Relaxed structures from a DFT study of these cases:
- an As dangling bond (backed by two Ga and one In) with added Cl near the interface of Al2O3 on In0.5Ga0.5As(110)
- an As dangling bond (backed by two Ga and one In) near the interface of Al2O3 on In0.5Ga0.5As(110)

They can include metastable forms and reference structures, such as a clean host or a free molecule. Learned potentials proposed many of the starting structures, and made any amorphous part.

A periodic cell (Al60As54ClGa30H3In24O90, charge -1, net moment 1 μB), relaxed in r2SCAN:
262
Lattice="11.849 0 0 0 12.4576 0 0.4713 -0.3127 30.4117" pbc="T T T"
As 1.611 4.154 0.238
As 1.598 8.323 0.228
As 7.359 8.424 0.175
As 1.632 0.073 0.338
As 7.615 4.565 0.398
Ga 3.015 6.251 0.545
Cl 8.325 11.953 0.504
Ga 8.871 6.625 0.624
As 6.275 1.471 0.759
Ga 9.127 9.914 0.771
Ga 2.692 10.389 0.915
Ga 2.706 2.157 1.096
Ga 8.399 2.436 1.243
In 11.877 -0.007 2.428
In 0.101 4.185 2.395
In 5.922 4.233 2.507
In 0.283 8.24 2.494
In 6.035 8.302 2.454
As 4.343 6.295 2.642
As 10.362 6.289 2.569
As 10.308 2.112 2.693
As 10.475 10.257 2.748
As 4.39 10.363 2.679
In 5.805 0.072 2.828
As 4.243 2.215 2.973
As 1.575 0.019 4.633
As 7.569 4.146 4.611
Ga 8.956 6.225 4.643
As 7.568 8.286 4.609
As 7.613 -0.025 4.709
As 1.527 4.243 4.669
Ga 3.042 6.226 4.721
As 1.692 8.295 4.692
Ga 8.957 10.33 4.704
Ga 2.992 10.407 4.717
Ga 8.951 2.083 4.759
Ga 2.818 2.162 4.923
In 11.885 -0.02 6.735
In 5.994 4.133 6.727
In 5.978 8.29 6.702
In 11.891 8.288 6.717
In 5.987 0 6.775
As 10.307 2.07 6.817
In 11.849 4.186 6.771
As 4.398 6.201 6.775
As 10.258 6.242 6.761
As 4.389 10.382 6.752
As 10.296 10.362 6.773
As 4.362 2.074 6.852
As 1.65 -0.017 8.814
As 1.638 4.136 8.832
As 7.581 4.128 8.833
Ga 3.011 6.205 8.812
Ga 8.925 6.22 8.839
As 1.649 8.283 8.795
As 7.569 8.293 8.803
Ga 3.015 10.363 8.798
Ga 8.934 10.368 8.82
As 7.578 -0.007 8.865
Ga 3.011 2.065 8.905
Ga 8.949 2.06 8.874
As 4.405 6.185 10.846
As 4.419 10.347 10.825
In 5.981 -0.015 10.941
In 11.918 -0.029 10.898
As 10.312 2.049 10.946
In 5.997 4.111 10.921
In 11.92 4.116 10.931
As 10.317 6.194 10.908
In 5.99 8.259 10.883
In 11.918 8.279 10.885
As 10.303 10.354 10.869
As 4.385 2.048 10.965
As 1.722 -0.074 12.948
Ga 3.068 6.181 12.895
As 1.715 8.266 12.927
Ga 3.114 10.332 12.891
Ga 8.868 10.364 12.872
As 7.539 -0.006 13.043
Ga 8.934 2.038 13.011
As 1.723 4.102 12.982
As 7.559 4.118 13.039
Ga 8.946 6.178 12.974
As 7.57 8.241 12.974
Ga 3.073 2.018 13.058
In 11.824 -0.114 14.881
In 11.896 8.313 14.947
As 10.236 10.293 14.864
As 4.529 10.386 14.91
As 10.427 2.045 15
As 4.35 6.167 14.996
As 10.396 6.16 14.995
In 12.012 4.098 15.067
In 5.972 8.219 15.066
As 4.433 2.004 15.178
In 5.98 4.095 15.167
In 6.197 -0.012 15.339
Ga 2.59 6.451 16.699
Ga 2.95 10.275 16.75
As 1.587 -0.092 16.933
Ga 8.912 10.269 16.935
Ga 2.79 2.027 17.025
As 7.92 3.825 17.002
Ga 9.015 6.015 17.018
As 7.574 8.057 17.168
As 1.315 8.449 17.159
Ga 9.604 1.748 17.328
As 1.495 4.251 17.331
As 7.802 -0.018 17.452
H 3.889 10.331 18.02
H 7.188 3.979 18.32
O 3.596 6.64 18.316
O 10.356 9.987 18.261
O 10.818 2.807 18.454
O 9.998 5.532 18.845
O 3.422 1.442 18.879
O 10.492 0.474 19.016
O 5.005 4.059 19.109
Al 11.362 4.423 19.084
Al 11.022 11.335 19.18
Al 2.132 0.133 19.286
Al 3.821 5.281 19.389
Al 3.904 7.847 19.56
Al 7.077 8.435 19.603
O 5.203 9.028 19.564
Al 9.784 9.093 19.705
O 8.09 9.863 19.662
O 0.827 11.168 19.725
O 8.806 7.653 19.86
Al 11.193 1.809 19.959
Al 4.055 2.673 19.973
O 6.307 11.547 20.047
O 2.809 4.074 20.216
Al 9.036 6.02 20.247
O 3.237 11.281 20.247
O 1.133 1.354 20.26
O 2.341 8.36 20.329
Al 4.893 10.607 20.331
O 5.97 2.282 20.368
Al 6.28 4.001 20.357
O 0.747 5.691 20.399
O 7.383 5.378 20.515
O 4.568 6.495 20.496
Al 1.928 10.1 20.527
O 11.334 8.534 20.635
Al 6.357 0.663 20.729
O 10.976 3.597 20.731
O 10.113 10.732 20.74
Al 8.142 11.187 20.744
Al 0.83 7.385 20.88
O 8.086 0.515 21.086
O 6.737 7.933 21.368
Al 1.696 4.601 21.484
O 3.584 2.121 21.649
Al 5.981 6.303 21.581
O 10.696 1.177 21.674
Al 1.892 1.768 21.79
O 5.48 4.48 21.881
O 9.861 5.919 21.863
Al 11.223 9.935 21.953
O 5.292 0.392 22.05
O 1.232 9.942 22.138
O 5.02 10.169 22.091
Al 9.038 1.395 22.226
Al 10.242 4.185 22.238
O 7.808 10.464 22.368
O 1.174 3.187 22.509
Al 6.501 9.241 22.526
O 8.773 3.13 22.587
O 2.675 5.421 22.696
O 0.616 7.061 22.691
O 1.436 0.479 22.942
Al 4.859 1.941 22.981
Al 10.676 7.128 22.997
Al 11.487 0.403 23.053
O 5.248 6.573 23.148
O 10.457 8.855 23.145
Al 4.797 11.593 23.227
Al 4.377 5.004 23.324
O 11.073 11.216 23.277
O 8.983 0.418 23.699
O 11.169 4.375 23.71
Al 2.023 9.634 23.698
O 2.95 8.15 23.794
O 6.492 1.938 23.871
Al 2.018 6.595 23.897
Al 8.012 11.359 23.926
O 4.311 3.389 24.017
O 4.099 0.7 24.101
Al 7.624 3.282 24.101
O 3.26 10.858 24.115
O 6.19 8.72 24.154
O 6.315 11.676 24.159
Al 0.498 2.974 24.293
O 11.21 1.543 24.36
Al 4.584 7.626 24.383
Al 2.369 0.544 24.469
O 6.934 4.74 24.614
O 10.181 6.698 24.621
Al 10.766 10.001 24.574
O 2.094 2.222 24.932
O 3.657 5.999 24.893
O 0.742 9.631 24.872
O 8.913 10.244 24.929
Al 9.522 1.266 25.241
Al 6.072 0.625 25.282
O 8.857 2.92 25.329
Al 11.283 5.319 25.26
O 0.968 6.364 25.368
Al 3.726 2.768 25.554
O 12.128 3.823 25.846
Al 6.616 8.502 25.872
O 2.094 -0.221 26.016
O 7.793 0.468 25.96
O 7.589 7.005 26.03
Al 3.38 11.021 25.958
O 4.891 8.138 26.096
Al 6.907 5.312 26.247
Al 9.336 7.017 26.162
O 5.03 1.755 26.277
O 10.835 10.268 26.337
O 5 11.448 26.258
Al 3.845 5.584 26.632
O 3.036 3.972 26.713
Al 0.724 9.901 26.735
O 10.275 5.644 26.769
O 2.595 9.662 26.754
Al 9.044 10.088 26.765
O 10.126 1.458 26.879
O 7.194 9.81 26.894
O 5.441 5.439 27.064
Al 1.251 6.777 27.117
Al 9.06 3.053 27.154
Al 1.364 3.638 27.234
O 9.503 8.355 27.283
O 7.819 4.34 27.433
O 2.965 6.94 27.422
O 12.219 8.229 27.539
Al 3.809 8.545 27.476
Al 5.82 10.738 27.665
Al 1.789 0.276 27.83
Al 8.011 0.353 27.752
O 1.008 1.959 27.789
O 0.807 5.244 27.944
O 0.62 11.328 27.934
O 9.163 11.454 27.92
Al 4.987 1.222 28.048
O 6.334 -0.102 28.235
O 3.448 0.481 28.214
Al 11.142 1.823 28.282
O 8.072 2.03 28.267
O 10.463 3.496 28.343
Al 10.919 5.19 28.372
O 4.798 9.573 28.433
Al 10.751 8.226 28.589
O 5.397 2.713 28.795
Al 6.961 3.377 28.779
Al 10.817 11.425 28.785
O 10.948 0.578 29.406
O 10.564 6.605 29.351
O 10.699 9.737 29.492
H 4.563 5.919 29.815

A periodic cell (Al60As54ClGa30H3In24O90), relaxed in r2SCAN:
262
Lattice="11.849 0 0 0 12.4576 0 0.4713 -0.3127 30.4117" pbc="T T T"
As 1.473 4.322 0.148
As 1.586 8.433 0.199
As 7.357 8.433 0.171
As 1.612 0.159 0.308
As 7.557 4.562 0.402
Ga 2.976 6.351 0.491
Cl 8.186 12.02 0.525
Ga 8.877 6.624 0.622
Ga 9.098 9.977 0.739
Ga 2.597 2.341 0.899
Ga 2.712 10.49 0.867
As 5.883 1.383 1.057
Ga 8.14 2.426 1.382
In 11.871 0.029 2.4
In 0.054 4.197 2.366
In 0.281 8.29 2.465
In 6.069 8.377 2.461
As 10.237 2.116 2.626
As 4.327 2.52 2.598
In 5.962 4.586 2.551
As 10.37 6.323 2.566
As 4.269 6.488 2.62
As 10.462 10.299 2.711
As 4.341 10.354 2.711
In 6.072 12.211 2.926
As 1.672 4.118 4.534
As 1.62 -0.009 4.578
As 7.596 4.178 4.611
As 7.598 8.296 4.619
Ga 3.042 2.016 4.745
Ga 9.009 2.113 4.749
Ga 3.039 6.221 4.71
Ga 8.999 6.245 4.653
As 1.655 8.266 4.691
Ga 9.044 10.294 4.737
As 7.736 -0.046 4.841
Ga 2.975 10.352 4.757
In 11.949 -0.001 6.714
In 0.133 4.134 6.676
In 6.03 4.14 6.731
As 10.343 6.185 6.732
In 6.006 8.274 6.713
In 6.015 -0.035 6.842
As 4.432 2.053 6.785
As 10.356 2.08 6.8
As 4.413 6.192 6.753
In 11.921 8.264 6.759
As 4.408 10.359 6.757
As 10.376 10.359 6.788
As 1.689 -0.024 8.8
As 1.683 4.124 8.799
As 7.616 4.117 8.826
Ga 3.053 6.194 8.813
Ga 8.991 6.187 8.819
As 1.691 8.267 8.81
As 7.63 8.268 8.782
Ga 3.046 10.35 8.811
Ga 8.982 10.355 8.822
As 7.631 -0.02 8.889
Ga 3.049 2.054 8.856
Ga 8.992 2.058 8.867
As 4.445 6.178 10.839
As 4.463 10.334 10.818
In 11.95 -0.033 10.891
As 4.416 2.042 10.926
As 10.345 2.043 10.935
In 6.031 4.103 10.922
In 11.959 4.104 10.908
As 10.355 6.181 10.898
In 6.04 8.246 10.869
In 11.951 8.268 10.899
As 10.342 10.344 10.868
In 6.013 -0.019 10.957
As 1.751 -0.082 12.937
Ga 3.099 6.177 12.891
As 1.746 8.26 12.932
Ga 3.146 10.325 12.884
Ga 8.898 10.359 12.873
As 7.573 -0.009 13.047
Ga 3.099 2.013 13.035
Ga 8.965 2.036 13.009
As 1.751 4.098 12.963
As 7.59 4.112 13.034
Ga 8.979 6.171 12.971
As 7.604 8.235 12.966
In 11.848 -0.117 14.876
As 10.26 10.29 14.865
As 4.561 10.385 14.894
As 10.451 2.042 14.995
As 4.374 6.162 14.991
As 10.423 6.16 14.995
In 11.925 8.315 14.957
In 12.036 4.095 15.055
In 5.996 8.213 15.057
As 4.448 2 15.163
In 6 4.088 15.159
In 6.217 -0.01 15.339
Ga 2.61 6.449 16.697
Ga 2.993 10.294 16.745
As 1.606 -0.092 16.926
Ga 8.921 10.265 16.932
Ga 2.801 2.027 17.022
As 7.933 3.822 16.994
Ga 9.026 6.013 17.016
As 7.584 8.056 17.164
As 1.359 8.465 17.159
Ga 9.615 1.748 17.328
As 1.507 4.253 17.323
As 7.815 -0.021 17.452
H 3.95 10.388 17.999
H 7.183 3.977 18.302
O 3.602 6.629 18.321
O 10.352 9.981 18.267
O 10.833 2.805 18.453
O 9.996 5.529 18.844
O 3.418 1.437 18.883
O 10.485 0.473 19.024
O 5.003 4.049 19.118
Al 11.363 4.423 19.09
Al 11.01 11.332 19.189
Al 2.125 0.127 19.286
Al 3.818 5.27 19.394
Al 3.894 7.834 19.57
Al 7.067 8.428 19.604
O 5.191 9.016 19.565
Al 9.772 9.087 19.708
O 8.079 9.857 19.665
O 0.817 11.165 19.722
O 8.793 7.645 19.857
Al 11.186 1.807 19.966
Al 4.049 2.664 19.981
O 6.296 11.545 20.052
O 2.802 4.065 20.22
Al 9.026 6.013 20.244
O 3.226 11.27 20.245
O 1.126 1.347 20.265
O 2.327 8.35 20.335
Al 4.883 10.6 20.326
O 5.961 2.274 20.383
Al 6.272 3.991 20.371
O 0.733 5.679 20.396
O 7.375 5.368 20.519
O 4.555 6.484 20.509
Al 1.914 10.092 20.527
O 11.319 8.526 20.641
Al 6.346 0.655 20.744
O 10.958 3.59 20.734
O 10.101 10.727 20.746
Al 8.13 11.181 20.748
Al 0.814 7.375 20.878
O 8.076 0.506 21.1
O 6.727 7.925 21.371
Al 1.687 4.593 21.486
Al 5.972 6.295 21.589
O 10.687 1.174 21.687
O 3.574 2.116 21.661
Al 1.881 1.763 21.794
O 5.474 4.473 21.895
O 9.848 5.914 21.864
Al 11.209 9.931 21.959
O 5.281 0.389 22.066
O 1.218 9.943 22.141
O 5.01 10.165 22.091
Al 9.028 1.388 22.238
Al 10.225 4.179 22.239
O 7.793 10.456 22.373
O 1.161 3.181 22.514
Al 6.486 9.232 22.527
O 8.759 3.124 22.602
O 2.662 5.415 22.7
O 0.6 7.053 22.689
O 1.427 0.478 22.953
Al 4.848 1.94 22.992
Al 10.66 7.125 22.996
Al 11.478 0.4 23.065
O 5.235 6.568 23.156
O 10.446 8.852 23.155
Al 4.79 11.585 23.233
Al 4.364 5 23.33
O 11.057 11.214 23.285
O 8.963 0.416 23.717
O 11.151 4.368 23.712
Al 2.009 9.634 23.699
O 2.931 8.146 23.8
O 6.477 1.937 23.889
Al 1.998 6.592 23.893
Al 7.995 11.352 23.925
O 4.298 3.386 24.031
O 4.097 0.702 24.127
Al 7.613 3.279 24.114
O 3.255 10.852 24.119
O 6.17 8.718 24.159
O 6.301 11.669 24.178
Al 0.48 2.971 24.295
O 11.195 1.535 24.378
Al 4.565 7.623 24.386
Al 2.362 0.552 24.475
O 6.919 4.735 24.629
O 10.158 6.692 24.62
Al 10.75 10.002 24.582
O 2.08 2.225 24.947
O 3.642 5.996 24.901
O 0.728 9.633 24.877
O 8.897 10.242 24.937
Al 6.051 0.63 25.29
Al 9.505 1.265 25.256
Al 11.257 5.313 25.26
O 8.84 2.918 25.352
O 0.944 6.363 25.361
Al 3.715 2.769 25.568
O 12.101 3.818 25.849
Al 6.596 8.498 25.875
O 2.086 -0.221 26.017
O 7.764 0.48 25.988
O 7.561 6.996 26.046
Al 3.37 11.018 25.956
O 4.874 8.128 26.105
Al 9.31 7.011 26.157
O 5.025 1.768 26.311
Al 6.88 5.304 26.259
O 4.983 11.459 26.283
O 10.819 10.274 26.354
Al 3.824 5.583 26.637
O 3.016 3.97 26.727
Al 0.716 9.896 26.731
O 10.239 5.635 26.77
O 2.584 9.659 26.754
Al 9.018 10.084 26.766
O 10.091 1.447 26.907
O 7.172 9.804 26.902
O 5.415 5.407 27.088
Al 1.231 6.782 27.101
Al 9.029 3.038 27.18
Al 1.34 3.639 27.231
O 9.482 8.35 27.281
O 2.943 6.939 27.428
O 7.78 4.319 27.451
O 12.199 8.231 27.545
Al 3.792 8.543 27.48
Al 5.805 10.732 27.679
Al 1.772 0.282 27.814
Al 7.99 0.349 27.77
O 0.98 1.96 27.8
O 0.776 5.256 27.922
O 0.622 11.322 27.928
O 9.136 11.444 27.93
Al 4.973 1.197 28.067
O 3.423 0.485 28.227
O 6.32 -0.115 28.276
Al 11.117 1.819 28.305
O 8.046 2.02 28.328
O 10.434 3.494 28.363
Al 10.899 5.187 28.365
O 4.778 9.57 28.448
Al 10.726 8.229 28.585
Al 10.815 11.42 28.729
Al 6.914 3.372 28.78
O 5.379 2.65 28.899
O 10.93 0.549 29.407
O 10.538 6.602 29.355
O 10.662 9.754 29.485
H 4.553 5.969 29.795

A periodic cell (Al60As54ClGa30H3In24O90), relaxed in r2SCAN:
262
Lattice="11.849 0 0 0 12.4576 0 0.4713 -0.3127 30.4117" pbc="T T T"
As 7.72 12.16 0.059
As 1.565 4.052 0.231
As 7.391 8.286 0.178
As 1.57 8.208 0.258
As 7.838 4.082 0.429
As 1.539 12.358 0.386
Ga 9.111 1.726 0.513
Ga 3.002 6.132 0.544
Ga 9.004 10.111 0.622
Ga 8.863 6.429 0.669
Ga 2.632 2.001 0.974
Ga 2.644 10.267 0.963
Cl 7.561 12.3 2.262
In 0.081 4.027 2.409
In 6.104 4.116 2.479
In 0.162 8.206 2.483
In 6.063 8.181 2.459
As 4.405 6.125 2.597
As 10.368 6.153 2.598
In 0.092 12.306 2.593
As 10.33 1.917 2.667
As 4.339 2.126 2.732
As 10.325 10.236 2.7
As 4.309 10.155 2.755
In 5.38 12.366 3.5
As 1.559 4.088 4.641
As 7.551 8.174 4.641
As 7.58 4.042 4.66
Ga 3.056 6.09 4.672
Ga 8.96 6.123 4.669
As 1.613 8.125 4.685
As 1.662 12.337 4.712
Ga 8.899 1.951 4.754
Ga 2.926 2.054 4.79
Ga 2.935 10.186 4.814
Ga 8.896 10.246 4.757
As 7.512 12.336 5.123
In 5.97 8.156 6.744
As 10.296 1.947 6.804
As 4.332 1.984 6.846
In 5.987 4.025 6.761
In 11.869 4.041 6.757
As 4.367 6.082 6.763
As 10.261 6.096 6.775
In 11.868 8.152 6.754
As 4.352 10.223 6.846
As 10.301 10.25 6.785
In 11.893 12.332 6.773
In 5.868 12.339 7.138
Ga 2.991 6.084 8.817
As 1.617 8.151 8.828
As 7.571 8.166 8.825
Ga 8.938 10.239 8.845
Ga 8.945 1.945 8.894
Ga 2.954 1.966 8.898
As 1.597 4.03 8.854
As 7.569 4.004 8.86
Ga 8.921 6.088 8.853
Ga 2.972 10.225 8.886
As 1.629 12.319 8.86
As 7.595 12.323 9.06
As 4.395 6.07 10.839
In 5.967 3.982 10.938
As 10.283 6.075 10.928
In 5.976 8.148 10.902
In 11.886 8.156 10.912
As 4.389 10.222 10.911
As 10.286 10.237 10.9
In 11.896 12.313 10.945
As 4.344 1.936 10.951
As 10.285 1.929 10.983
In 11.884 4.001 10.962
In 5.929 12.329 11.075
Ga 3.057 6.073 12.888
As 1.694 8.148 12.937
Ga 8.83 10.266 12.892
As 1.701 4.006 12.992
Ga 8.874 6.042 12.964
As 7.542 8.135 12.993
Ga 3.089 10.214 12.994
As 1.715 12.276 12.982
As 7.49 -0.126 13.146
Ga 3.043 1.923 13.054
Ga 8.9 1.915 13.058
As 7.508 3.984 13.06
In 11.768 8.148 14.852
As 10.224 10.213 14.856
In 11.841 12.241 14.93
As 10.434 1.936 15.02
As 10.301 6.009 14.967
As 4.324 6.079 14.99
In 11.988 4.009 15.077
In 5.967 8.113 15.099
As 4.457 10.239 15.078
As 4.412 1.918 15.168
In 5.951 4.013 15.207
In 6.131 -0.113 15.435
Ga 2.531 6.344 16.663
Ga 2.721 9.937 16.788
Ga 8.922 10.243 16.931
Ga 2.796 1.957 17.016
As 7.908 3.774 17.021
Ga 8.982 5.98 17.039
As 1.647 12.222 16.972
As 1.041 8.187 17.119
As 7.579 8.034 17.186
Ga 9.604 1.712 17.343
As 1.48 4.161 17.329
As 7.807 -0.061 17.474
O 3.561 6.687 18.232
H 3.474 9.514 18.213
O 10.381 10.02 18.257
O 10.773 2.852 18.449
H 7.218 3.849 18.372
O 9.979 5.565 18.829
O 3.433 1.482 18.879
O 10.52 0.517 18.964
O 4.999 4.142 19.07
Al 11.346 4.46 19.069
Al 11.048 11.377 19.16
Al 2.148 0.167 19.299
Al 3.842 5.397 19.37
Al 3.887 8.022 19.358
Al 7.093 8.501 19.609
O 5.287 9.122 19.555
Al 9.794 9.154 19.709
O 8.111 9.925 19.663
O 8.822 7.715 19.848
O 0.835 11.222 19.763
Al 11.197 1.859 19.93
Al 4.049 2.764 19.938
O 6.326 11.621 20.06
O 1.14 1.414 20.232
O 2.823 4.175 20.189
Al 9.03 6.083 20.232
O 3.275 11.303 20.195
Al 6.275 4.091 20.315
O 2.324 8.402 20.293
O 5.959 2.37 20.372
O 0.724 5.751 20.378
O 4.588 6.663 20.387
Al 4.936 10.658 20.359
O 7.377 5.458 20.486
Al 1.953 10.134 20.514
O 11.326 8.595 20.648
Al 6.359 0.746 20.714
O 10.985 3.649 20.718
O 10.126 10.811 20.73
Al 8.151 11.264 20.73
Al 0.831 7.446 20.848
O 8.092 0.603 21.058
O 6.776 8.009 21.379
Al 1.696 4.682 21.451
Al 5.947 6.415 21.523
O 10.706 1.23 21.635
O 3.583 2.204 21.62
Al 1.895 1.849 21.755
O 5.443 4.595 21.821
O 9.864 5.99 21.844
Al 11.233 10.011 21.941
O 5.283 0.466 22.03
O 1.242 10.007 22.126
O 5.038 10.231 22.111
Al 9.053 1.475 22.188
Al 10.255 4.263 22.211
O 7.82 10.554 22.37
O 1.184 3.265 22.481
Al 6.533 9.309 22.534
O 8.788 3.207 22.569
O 2.665 5.505 22.673
O 0.616 7.137 22.675
O 1.458 0.556 22.909
Al 4.862 2.03 22.935
Al 11.51 0.475 23.013
Al 10.676 7.215 22.966
O 5.224 6.669 23.103
O 10.464 8.942 23.148
Al 4.808 11.668 23.213
Al 4.368 5.095 23.279
O 11.094 11.296 23.273
O 8.998 0.499 23.661
O 11.181 4.449 23.685
Al 2.007 9.709 23.682
O 6.496 2.032 23.838
O 2.944 8.238 23.806
Al 2.013 6.679 23.874
Al 8.013 11.455 23.927
O 4.321 3.476 23.978
O 4.136 0.796 24.103
Al 7.639 3.37 24.069
O 3.233 10.962 24.079
O 6.206 8.785 24.16
O 6.311 11.758 24.153
O 11.228 1.626 24.312
Al 0.516 3.055 24.252
Al 2.398 0.613 24.429
Al 4.587 7.704 24.363
O 6.949 4.814 24.621
O 10.18 6.773 24.594
Al 10.765 10.091 24.57
O 2.108 2.291 24.904
O 3.664 6.076 24.871
O 0.741 9.723 24.879
O 8.919 10.34 24.935
Al 6.062 0.743 25.223
Al 9.557 1.349 25.177
Al 11.288 5.397 25.225
O 8.872 2.993 25.301
O 0.97 6.442 25.355
Al 3.738 2.851 25.511
O 12.139 3.896 25.814
O 7.792 0.533 25.886
Al 6.612 8.564 25.878
Al 3.358 11.057 25.914
O 2.119 -0.139 25.988
O 7.585 7.068 26.041
Al 9.334 7.083 26.134
O 4.882 8.212 26.088
O 4.963 11.47 26.237
O 5.037 1.851 26.281
Al 6.905 5.375 26.257
O 10.83 10.358 26.352
Al 3.85 5.667 26.605
O 3.054 4.045 26.684
O 10.274 5.705 26.735
Al 0.71 9.969 26.735
O 10.155 1.487 26.819
O 2.571 9.739 26.77
Al 9.042 10.145 26.762
O 7.195 9.88 26.9
Al 9.049 3.126 27.106
O 5.436 5.497 27.066
Al 1.251 6.85 27.103
Al 1.385 3.723 27.189
O 9.507 8.416 27.268
O 7.808 4.391 27.449
O 2.963 7.01 27.407
O 12.213 8.299 27.542
Al 3.801 8.613 27.469
Al 5.789 10.792 27.642
Al 1.823 0.377 27.738
Al 7.962 0.412 27.652
O 1.023 2.033 27.741
O 0.817 5.306 27.923
O 0.596 11.494 27.905
O 9.153 11.546 27.932
Al 4.981 1.29 28.04
O 6.298 -0.027 28.148
Al 11.167 1.92 28.172
O 8.087 2.06 28.188
O 3.429 0.595 28.262
O 10.463 3.556 28.277
Al 10.926 5.252 28.329
O 4.793 9.624 28.437
Al 10.738 8.264 28.591
Al 10.833 11.512 28.744
Al 7.004 3.384 28.805
O 5.469 2.664 28.942
O 10.555 6.629 29.337
O 10.862 0.752 29.421
O 10.703 9.828 29.424
H 4.497 5.815 29.767
